DFT results

According to MACE-MPA-0 (machine-learned potential), GaAlO3 (Cm) has a mean atomic volume of 10 A^3/atom.